DFT results

Task: estimate the HSE06 ΔSCF on r²SCAN geometries result for a Ga atom (with a share of the trapped electrons; neighbours O at 1.88, 1.95 and 1.98 Å; nearest metal In at 2.60 Å; 2.37 Å from the defect) at interstitial H (charge -1; as a hydroxyl; nearest metals Ga at 2.4 Å, In at 2.7 Å, In at 2.8 Å, In at 2.8 Å and In at 3.2 Å) in amorphous In-Ga oxide (In:Ga = 2:1) (remark: not checked against measurements; a learned potential made the glass; it may ionize in a larger cell; metals trap two of the electrons, and in HSE06 such forms are almost never as stable as charge +1; without the cell's charged background, about 0.2 eV higher per unit of positive charge).
Answer: core-electron binding energy shift ΔCEBE of Ga 2p from the Ga mean in the defect-free film -0.48 eV

Task: estimate the r²SCAN-D4/SMD//B3LYP-D4 result for H₃O⁺-assisted B–O bond scission by aqueous HF in the B(OH)F–OSi(OH)₃ cluster model of borosilicate glass (3 further explicit waters, etchant at 1 mol/L, its parts already together, associative path) (remark: this method missed its lab check; no saddle was found, so a constrained structure stands in for it).
Answer: Gibbs free energy of TS3 (B-O bond cleavage) relative to the separated reactants at 25 °C 31.6 kJ mol⁻¹

Q: What does LAK on r²SCAN geometries give for an O atom (bonded to 2 In and 1 Ga at 1.86 to 2.22 Å) in amorphous In-Ga-Zn oxide (In:Ga:Zn = 5:1:6) (defect-free, quenched sample 1) (remark: such values missed their lab check; a learned potential made the glass)?
A: The ¹⁷O quadrupolar coupling constant C_Q is 3.30 MHz.

Task: estimate the a collision-limit estimate on r²SCAN-D4//PBE0-D3(BJ) result for the gas-phase reaction MoCl5Br → MoCl5 + Br (remark: not checked against measurements).
Answer: log10 of the upper-bound first-order rate constant (s⁻¹) in the high-pressure limit at 200 °C 5.3, log10 of the upper-bound first-order rate constant (s⁻¹) in the high-pressure limit at 300 °C 7.3 and log10 of the upper-bound first-order rate constant (s⁻¹) in the high-pressure limit at 400 °C 8.7

Q: What does r²SCAN+rVV10//rev-vdW-DF2 give for AlCl₃ adsorbed on the Al/Ir-terminated IrAl(110) surface (remark: the same calculation in rev-vdW-DF2 missed its lab check on binding energies)?
A: The ΔG of adsorption at 200 °C and a pressure of 10 Pa, harmonic adsorbate model is -1.02 eV, the ΔG of adsorption at 300 °C and a pressure of 10 Pa, harmonic adsorbate model is -0.77 eV and the ΔG of adsorption at 400 °C and a pressure of 10 Pa, harmonic adsorbate model is -0.52 eV.

Q: What does a mean-field microkinetic model on rev-vdW-DF2 (worse than guessing on published processes) give for thermal ALD of CuAl2 on Al-terminated θ-CuAl2(001) from Cu(hfac)2, then AlH3(N(CH3)3) (doses: 10 Pa for 2 s then 100 Pa for 10 s, with 5 s purges, hfac: hexafluoroacetylacetonate) (remark: this model missed its lab check; the precursor already loosens a ligand as it lands; the model has no sink for the precursor's carbon, so any that stays limits growth; saturation is unsure, as dense layers rebuild the surface; by-products leave only because the model's crowding weakens their binding; the cycles deposit an excess of the co-reactant's metal, off the film's composition, with solid Al2O3 favoured; the co-reactant alone keeps depositing its own metal)?
A: The net Al growth per cycle at 300 °C is 6.8e+06 atoms/nm², the net Cu growth per cycle at 300 °C is 0.54 atoms/nm², the net Al growth per cycle at 400 °C is 1e+07 atoms/nm² and the net Cu growth per cycle at 400 °C is 0.71 atoms/nm².

Q: What does ωB97X-D3(BJ) give for gaseous Mo(CO)5(PMe3)⁻ (doublet, anion of: pentacarbonyl(trimethylphosphine)molybdenum) (remark: more diffuse functions might bind the anion more; the ion is at best metastable)?
A: The max. Hirshfeld spin population per carbonyl ligand is 0.23 and the trimethylphosphine ligand spin population (Hirshfeld analysis) is 0.14.

Q: What does r²SCAN+rVV10//rev-vdW-DF2 give for the reaction Mo(PhEt)2* + O* → Mo(cyclo[C(CHCH3)CHCHCHCHCH])(PhEt)* + OH* on Mo(321) (PhEt: ethylbenzene) (remark: the same calculation in rev-vdW-DF2 missed its lab check; the barrier may be too low, as DFT didn't follow the whole path)?
A: The activation energy relative to the separately adsorbed reactants is 1.45 eV.

Task: estimate the PBEsol ΔSCF on r²SCAN+rVV10 geometries result for an In atom (in Cl3In; bonded to 3 Cl, and to Si of the surface) of reacted InCl3 (inserted into a surface Si-Si bond) on hydrogen-passivated Si(100)-2×1 surface with a single H on every dimer atom (coverage 0.85 per nm²) (remark: not checked against measurements; other products may be lower).
Answer: In 3d5/2 XPS peak shift in binding energy, referenced to In with 3 bonded Cl neighbours in InCl₃ vapour -3.67 eV

Q: What does r²SCAN give for a free-standing 1.31 nm diameter [111] nanowire of Ag (Fm-3m) (55 atoms per repeat) (remark: not checked against measurements)?
A: The per-atom excess energy E_exc vs. bulk (0 K) is 0.370 eV atom⁻¹ and the energy relative to bulk, normalised to the nominal surface area (T = 0 K) is 1.12 J m⁻².

Task: estimate the GGA-PBEsol result for ZrGeSb (P4/nmm, #129) (r2SCAN structure).
Answer: product of bulk resistivity and electron mean free path for current along a, with constant mean free path 13.8 ×10⁻¹⁶ Ω m², ρ₀λ product along c (constant mean free path approximation) 58.9 ×10⁻¹⁶ Ω m² and ρ×λ figure of merit (constant mean free path, from the isotropic average of the conductivity tensor) 18.5 ×10⁻¹⁶ Ω m²

Task: estimate the LAK on r²SCAN geometries result for a Ga atom (bonded to 4 O at 1.81 to 1.88 Å) in amorphous mixed oxide of indium, gallium and zinc in the atomic proportions 10:1:1 (defect-free, quenched sample 1) (remark: such values missed their lab check; a learned potential made the glass; the sign means little, as η is near 1).
Answer: gallium-71 quadrupolar coupling C_Q 14.9 MHz

Task: estimate the HISS result for a N antisite on the Si site (NSi) in β-silicon nitride (net spin 1 μB at charge 0 and 0 μB at charge -1, in a metastable form at charge 0) (remark: such values missed their lab check).
Answer: lattice relaxation energy in charge state 0, starting from the relaxed structure of charge state -1 0.97 eV, S_HR in charge state 0, from the geometry of charge state -1 11, effective harmonic phonon energy of the q = 0 potential energy curve in the 0/-1 configuration coordinate diagram 78 meV, lattice relaxation energy in charge state -1, starting from the relaxed structure of charge state 0 1.02 eV, S_HR in charge state -1, from the geometry of charge state 0 11 and effective harmonic phonon energy of the q = -1 potential energy curve in the 0/-1 configuration coordinate diagram 87 meV

Q: What does rev-vdW-DF2//r²SCAN+rVV10 give for the reaction Cl* + H* → HCl(g) (recombinative desorption) at neighbouring atoms of two dimers in one row (Si-Cl and Si-H) on otherwise H-terminated Si₀.₇₅Ge₀.₂₅(001)-(2×1) (2.41 nm² cell) (remark: r2SCAN+rVV10 missed its lab check on barriers; a lower path may exist; one random arrangement of the alloy; the saddle may be that of another motion)?
A: The ΔE‡ is 2.91 eV, the barrier for the back reaction of the adsorbed products is 0.05 eV and the effective energy barrier including the desorption step (largest climb from any state to any later state) is 3.11 eV.

Task: estimate the ωB97M-V//ωB97X-D3(BJ) result for the gas-phase dissociation SiH3(CH2tBu)⁺ → SiH2(CH2tBu) + H⁺ (remark: not checked against measurements).
Answer: D(0 K) 7.96 eV

Q: What does LDA give for polar orthorhombic (Pca21) ZrO2 with Y on 6.25% of the cation sites and compensating vacancies on 1.56% of the O sites ((001) film at -3% biaxial strain, one quasi-random Zr30Y2O63 cell, uniform polarization reversal through the tetragonal structure) (remark: not checked against measurements)?
A: The energy barrier for polarization reversal is 23.5 meV per formula unit, the energy of the switched state referenced to the as-built state, dopants staying on the same sites is 16.2 meV per formula unit and the c-axis spontaneous polarization, half the polarization change on switching is 56.3 μC/cm2.